A Ru atom (bonded to 9 Ru at 2.59 to 2.73 Å and 2 Hf at 3.15 to 3.27 Å; 2.2 Å from the defect's centre; in the electrode's outer plane) at an O vacancy (2.2 Å into the amorphous HfO2 from the electrode's outer plane) in a stack of HfO$_2$ (amorphous) between the (0001) faces of two ruthenium electrodes was studied in LAK ΔSCF on r2SCAN geometries (remark: atoms' shifts narrowly missed their lab check; one small model of the interface; the stack has a lower, rebuilt form; includes a wider rearrangement of the stack), where its core-level Ru 3d binding-energy shift (relative to the same atom without the defect) equals -0.33 eV.